DFT results

[r2SCAN] trigonal Ti₂TaSn₂C₂ in No. 164: V/N = 15.3 Å³/atom